Computed values

[r2SCAN meta-GGA] triclinic Hf4ZrC4 (P-1, triclinic), anion: C: hydrolysis energy (forming CH4) = -2.61 eV per H₂O
[r2SCAN meta-GGA] Sc8C3OS4 (R-3m), anion: C: hydrolysis energy (forming CH4) = -3.18 eV per H₂O
[r2SCAN meta-GGA] monoclinic Zr6C5 (C2/m, monoclinic), anion: C: hydrolysis energy (forming CH4) = -2.68 eV per H₂O